the aqueous cleavage of the Si-O bond of Si(CH3)3-OSiH3 (a cluster model of a low-k organosilicate) by acid hydrolysis with H3O⁺ (3 further explicit waters, etchant at 1 mol/L, direct path with no adduct) was studied in ωB97M-V/SMD//B3LYP-D4 (remark: this method missed its lab check; the change with temperature is unreliable; probably too high, as the hydronium must stay beside the bond), where its Gibbs free energy of activation ΔG‡ at 80 °C for the greatest climb from the reactants or any previously reached minimum equals 102.2 kJ mol⁻¹, its log10 of the reaction rate per bond in 1/s from the Eyring equation at 80 °C with 1 M etchant equals -2.2, its Gibbs free energy of activation ΔG‡ at 160 °C for the greatest climb from the reactants or any previously reached minimum equals 114.8 kJ mol⁻¹ and its log10 of the reaction rate per bond in 1/s from the Eyring equation at 160 °C with 1 M etchant equals -0.9.

antipolar orthorhombic (Pbca) ZrO2 (clamped to the polar phase's (111) plane at +1% biaxial strain, in its own lowest orientation) was studied in LDA (remark: not checked against measurements), where its ΔE vs. polar Pca21 film equals -8.9 meV per formula unit.

Within HISS, Nb at the Si position (Nb_Si) in beta-Si₃N₄ (P6₃/m, No. 176) (total spin moment of 1 μB in the 0 charge state and 2 μB in the -1 charge state) (remark: from an extrapolated curve; such barriers missed their lab check, and real ones can be far lower) is found to have a classical activation energy for electron capture at charge 0, from the CC diagram of 0.62 eV.

An O atom (bonded to 1 In, 1 Ga and 1 Zn; to 2 In and 1 Ga without the defect; 1.79 Å from the defect) at an O vacancy (charge +2; the missing O was bonded to 2 Ga and 1 Zn; nearest metals Zn at 1.9 Å, Ga at 2.1 Å, Ga at 2.7 Å, In at 3.6 Å and Ga at 3.8 Å) in InGaZnO₄ in the amorphous state was studied in HSE06 on r2SCAN geometries (remark: such values missed their lab check; a learned potential made the glass; includes a lasting rearrangement of the glass), where its C_Q (e²qQ/h) of ¹⁷O equals 5.83 MHz.

wurtzite AlN with 8.33% B and 8.33% Gd on the cation sublattice (0 GPa, Al₄₀B₄Gd₄N₄₈ quasirandom supercell, single configuration, one polar domain) was studied in LDA (remark: not checked against measurements), where its elastic constant C11 equals 339 GPa, its elastic constant C12 equals 139 GPa, its elastic constant C13 equals 125 GPa, its elastic constant C33 equals 330 GPa and its elastic constant C44 equals 96 GPa.

the hydrolytic scission of the Si–N linkage of Si(NH₂)₂F-NHSiH₃, a molecular model of silicon nitride, facilitated by F⁻ in aqueous medium (explicit solvation by 3 further H2O, 1 mol dm⁻³ etchant, by an associative mechanism) was studied in ωB97M-V/SMD//B3LYP-D4 (remark: this method missed its lab check), where its ΔG_RC relative to isolated reactants (T = 25 °C) equals 21.6 kJ mol⁻¹, its relative Gibbs energy of TS1 (Si-O bond forming and H transfer, 25 °C, separated reactants taken as zero) equals 61.8 kJ mol⁻¹, its Gibbs free energy of the first intermediate (adduct) relative to the separated reactants at 25 °C equals 44.7 kJ mol⁻¹, its Gibbs free energy of TS2 (2 H transfers) relative to the separated reactants at 25 °C equals 52.7 kJ mol⁻¹, its ΔG(separated reactants → adduct Int2) at 25 °C equals -15.0 kJ mol⁻¹ and its Gibbs energy ΔG of transition state 3 (involving 2 hydrogen transfers) at 25 °C referenced to the reactants at infinite separation equals 54.4 kJ mol⁻¹.

Within PBEsol, Al₀.₇₅Sc₀.₂₅N, layered hexagonal, buckling suppressed by constraint, Si dopant on 18.8% and compensating V_cation on 6.25% of cation sites (fully relaxed, single Al₂₄Sc₁₂Si₉N₄₈ SQS) (remark: not checked against measurements) is found to have a lattice parameter a of 3.367 Å and a c-axis lattice constant of 4.235 Å.

S at the O position (S_O) in cubic In₂O₃ (electrically neutral, 1x10^20 defects/cc) was studied in HSE06 (partly with r2SCAN force constants) + T-matrix and Boltzmann transport (remark: the same calculation in r2SCAN missed its lab check), where its phonon thermal conductivity at 300 K with the defect's mass mismatch but unchanged force constants equals 12.7 W m-1 K-1 and its lattice thermal conductivity at 300 K with defect scattering from force-constant changes only equals 11.7 W m-1 K-1.

A C atom (in C7H10Pt; bonded to 3 H and C) of reacted Pt(MeCp)Me3 (split into C7H10Pt (on Co) and 2 × CH3 (on Co)) on uncovered (0001) face of cobalt (at a coverage of 1.19/nm²) was studied in PBEsol ΔSCF on r2SCAN+rVV10 geometries (remark: its lab check passed, but had no case like this; other products may be lower; the hole is probably overscreened in this small cell; a charge-transfer final state, so the main line may lie higher), where its Fermi-referenced C 1s XPS binding energy calibrated to a single measured peak equals 285.18 eV.

Within B2GP-PLYP-D3(BJ)//ωB97X-D3(BJ), the gas-phase dissociative electron attachment e⁻ + iPrCp → C8H10 (SMILES CC(C)C1=CC=C[C]1) + H⁻ (parent molecule: isopropylcyclopentadienyl radical) (remark: not checked against measurements) is found to have an E_th (thermochemical, 0 K) of 4.30 eV.

Within r2SCAN + spin-orbit coupling + Boltzmann transport with a constant mean free path, BaZnSn (P63/mmc) (r2SCAN structure) (remark: the same calculation in r2SCAN missed its lab check; the mean Hall coefficient's sign depends on the scattering that is assumed; so anisotropic that a polycrystal's value can lie far from the mean) is found to have a 295 K ordinary Hall coeff. (low field, B along a, − for electrons, + for holes) of -44.1 ×10⁻¹⁰ m³/C, a 295 K low-field ordinary Hall coefficient (B along c, electrons negative, holes positive) of 13.7 ×10⁻¹⁰ m³/C and a direction-averaged ordinary low-field Hall coefficient R_H at 295 K (negative for electrons) of -24.8 ×10⁻¹⁰ m³/C.

Within PBE0-D3(BJ)/SMD//B3LYP-D4 with no outer waters, aqueous complex formation ([Co(H₂O)₆]^2+ + SO₄^2- = [Co(SO₄)(H₂O)₅] + H₂O) (ligand, in any protonation state: sulfate) (remark: the same calculation in ωB97M-V/SMD missed its lab check; the method's mean absolute error on like measurements is 8.8 log units) is found to have a base-10 logarithm of the binding constant K at 25 °C of 11.0.

a neutral Ne atom interacting with a neutral Pb atom in vacuum (lowest electronic state found, relative to the separated-atom limit) was studied in scalar-relativistic CCSD(T) (remark: not checked against measurements; lacks spin-orbit coupling, which matters here), where its interaction energy at a separation of 0.9 Å equals 169.1 eV, its interaction energy at a separation of 1 Å equals 109.7 eV, its interaction energy at a separation of 1.1 Å equals 70.12 eV, its interaction energy at a separation of 1.2 Å equals 44.84 eV, its interaction energy at a separation of 1.3 Å equals 28.83 eV and its interaction energy at a separation of 1.4 Å equals 18.68 eV.

Within CCSD(T)//ωB97X-D3(BJ), the gas-phase dissociative electron attachment e⁻ + CoH2 → CoH + H⁻ (remark: not checked against measurements; spin-contaminated) is found to have an E_th (thermochemical, 0 K) of 1.81 eV.

Within harmonic transition-state theory on r2SCAN+rVV10//rev-vdW-DF2, CHNH₂* dissociation into NH₂* and CH* on F-precovered Ir(111) (9.7 F/nm²) (1.03 nm² surface supercell) (remark: the same calculation in rev-vdW-DF2 missed its lab check on clean surfaces' barriers) is found to have a log₁₀ of the forward rate constant k_f (s⁻¹) at 200 °C of -1.4, a log₁₀ of the forward rate constant k_f (s⁻¹) at 300 °C of 1.2, a log₁₀ of the forward rate constant k_f (s⁻¹) at 400 °C of 3.1 and a log10 of the reverse reaction rate per site in s⁻¹ at unit coverages and 300 °C of 3.6.

the gas-phase dissociative electron attachment e⁻ + PhPO3H2 → C6H6O3P⁻ (SMILES [O]P(=O)(O)c1ccccc1) + H (parent molecule: phenylphosphonic acid) was studied in ωB97M-V//ωB97X-D3(BJ) (remark: not checked against measurements), where its E_th (thermochemical, 0 K) equals 0.62 eV.